DFT-r2SCAN predicts that Mg2TeSe (R3m) has a modulus of rigidity of 15 GPa and a modulus of elasticity in tension of 41 GPa.